Simulation summary

* the first transition state in the aqueous cleavage of the Si-O bond of Si(OSiH3)2(CH3)-OSiH3 (a cluster model of a low-k organosilicate) by water (helped by NH3), 3 further explicit waters, etchant at 1 mol/L, associative path; at this point: Si-O forms and H transfer: B3LYP-D4/C-PCM silicon–oxygen separation along the bond to the leaving group 1.682 Å, imag. freq. (abs. value) 788 1/cm, incipient Si–O bond length 1.902 Å, ∠(incoming group···central atom–leaving group) 87 deg
* formation of [TiO(C2O4)(OH)2]²⁻ and 2 H2O from [TiO(OH)4]²⁻ and C2H2O4 in aqueous solution, ligand, in any protonation state: oxalate: ωB97M-V/C-PCM//B3LYP-D4 with no outer waters (remark: not checked against measurements, and ωB97M-V/SMD's mean absolute error on binding constants is 8.1 log units) log_10 K (25 °C) 30.9